Calculated properties

## the reaction TiCl4* + Al* → TiCl3* + AlCl* on Al-terminated Al3Ti(110)
harmonic transition-state theory on RPBE//rev-vdW-DF2 results
log10 of the forward rate constant in s⁻¹ (200 °C, per site at unit coverages): 4.6
log10 of the forward rate constant in s⁻¹ (300 °C, per site at unit coverages): 6.1
log10 of the forward rate constant in s⁻¹ (400 °C, per site at unit coverages): 7.2
log10 of the backward rate constant in s⁻¹ (300 °C, per site at unit coverages): 4.0

## diffusion of the N self-interstitial along the (11-22) twin boundary in WC-type TaN
r²SCAN results
remark: not checked against measurements
migration barrier (along [1-100]): 1.81 eV
migration barrier (along [11-2-3]): 0.38 eV
migration barrier in the easiest direction minus the bulk's: -2.32 eV
migration barrier in the easiest direction minus the bulk's, plus the segregation energy: -7.61 eV